First-principles data

Q: What does PBE+SOC give for Sn3Si (space group No. 115) (-1.5% biaxial strain in the (100) plane)?
A: The total energy per atom referenced to zero strain is 4.175 meV per atom and the mean biaxial stress (tension positive) is -1.438 GPa.

Q: What does DFT-LDA give for a two-dimensional crystal of molybdenum disulphide (-0.8% uniaxial strain in its plane, at right angles to a shortest lattice vector)?
A: The total energy per atom referenced to zero strain is 0.789 meV per atom and the uniaxial stress as force per unit width (positive for tension) is -1.120 N/m.

Q: What does SevenNet-l3i5 (machine-learned potential) give for TaNbCN (space group No. 6) (+2% biaxial strain in the (001) plane)?
A: The total energy per atom referenced to zero strain is 16.54 meV per atom and the mean biaxial stress (tension positive) is 11.34 GPa.

Q: What does PET-OMat-S (machine-learned potential) give for WTiO4 (space group Cmmm) (+2% biaxial strain in the (010) plane) (remark: doubtful: it relaxed to a cell whose proportions differ from the given one's by over 8%)?
A: The total energy per atom referenced to zero strain is 13.18 meV per atom and the mean biaxial stress (tension positive) is 8.759 GPa.

Task: estimate the SevenNet-0+D3(BJ) (machine-learned potential) result for CsPbBr2Cl (space group P4/mmm) (-1.6% biaxial strain in the (100) plane).
Answer: total energy per atom referenced to zero strain 3.684 meV per atom and mean biaxial stress (tension positive) -0.957 GPa

Task: estimate the SevenNet-0 (machine-learned potential) result for Ga2Al2N3As (space group P3m1) (+3.6% shear strain between [0001] and [1-100]).
Answer: total energy per atom referenced to zero strain 1.884 meV per atom and τ_shear 1.249 GPa

Q: What does GGA-PBEsol give for In4Ga4As7Sb (space group Amm2) (-0.8% uniaxial strain along [100])?
A: The total energy per atom referenced to zero strain is 0.395 meV per atom and the uniaxial stress (tension positive) is -0.621 GPa.

Task: estimate the GGA-PBEsol result for α-lithium nitride (+0.5% uniaxial strain along [0001]).
Answer: total energy per atom referenced to zero strain 0.034 meV per atom and uniaxial stress (tension positive) 0.719 GPa

Task: estimate the PET-OMat-S (machine-learned potential) result for cesium hexafluorobismuthate (space group No. 148) (+1% biaxial strain in the (0001) plane).
Answer: total energy per atom referenced to zero strain 0.264 meV per atom and mean biaxial stress (tension positive) 0.171 GPa

Task: estimate the SevenNet-l3i5 (machine-learned potential) result for InGaN2 (space group Cm) (-1.5% uniaxial strain along [010]).
Answer: total energy per atom referenced to zero strain 1.769 meV per atom and uniaxial stress (tension positive) -2.745 GPa

Q: What does PET-OMat-S (machine-learned potential) give for Ru2CoNiSi8 (space group No. 8) (-3% uniaxial strain along [001], other dimensions held)?
A: The total energy per atom referenced to zero strain is 10.16 meV per atom and the uniaxial stress (tension positive) is -8.050 GPa.

Task: estimate the BLYP+D4 result for cubic LAO (+2.25% biaxial strain in the (001) plane).
Answer: total energy per atom referenced to zero strain 11.80 meV per atom and mean biaxial stress (tension positive) 7.362 GPa